| Compound | Symmetry | Functional | V/N [A^3/atom] |
|---|---|---|---|
| monoclinic C₂CeLiN₄ | P2₁/m, monoclinic | r²SCAN | 12.5 |
| monoclinic BrRhSe | P2₁/m, monoclinic | r²SCAN+rVV10 | 22.5 |
| rhombohedral Ba₃O₆RbSb | R3̄c, rhombohedral | r²SCAN | 17.9 |
| MgCu4Ge2 | R-3m | r²SCAN | 14.7 |
| trigonal Ga₂NiPt₃Sc₂ | P3m1, trigonal | r²SCAN | 16.4 |
| monoclinic O₄Sc₂Sr | C2/c, monoclinic | r²SCAN | 13.4 |
| ScZr4Co5 | P4/mmm | r²SCAN | 16.4 |
| hexagonal In₂RhZn | P6₃/mmc, hexagonal | r²SCAN | 18.3 |
| triclinic C₁₁H₁₁BrO₂S | P1̄, triclinic | r²SCAN+rVV10 | 10.5 |
| monoclinic CuLa₂Ru | P2₁/m, monoclinic | r²SCAN | 24.1 |
| LaRh3Sb | Imma | r²SCAN | 19.4 |
| monoclinic CdLiRbS₂ | C2/m, monoclinic | r²SCAN+rVV10 | 25.5 |
| rhombohedral AgBr₆MnTl₂ | R3̄, rhombohedral | r²SCAN+U+rVV10 | 28.9 |
| rhombohedral Cu₂Mg₂Rh | R3̄m, rhombohedral | r²SCAN | 14.3 |
| orthorhombic Cu₄Pd₃Ti₄ | Immm, orthorhombic | r²SCAN | 14.1 |
| LiBaGaSb2 | I-4m2 | r²SCAN+rVV10 | 27.6 |